Computed values

compound; space group; case; theory; remark; relaxation energy in charge state 0, from the equilibrium geometry of charge state -1 [eV]; Huang–Rhys factor on the q = 0 potential energy surface, starting from the q = -1 structure; ħΩ (charge 0, 0/-1 configuration coordinate) [meV]; relaxation energy in charge state -1, from the equilibrium geometry of charge state 0 [eV]; Huang–Rhys factor on the q = -1 potential energy surface, starting from the q = 0 structure; ħΩ (charge -1, 0/-1 configuration coordinate) [meV]
α-quartz silica; P3221, No. 154; Mg–Li complex (Mg(Si)–Li(i)), total spin moment of 1 μB in the 0 charge state and 0 μB in the -1 charge state; HISS; such values missed their lab check; 1.44; 28; 44; 1.61; 28; 51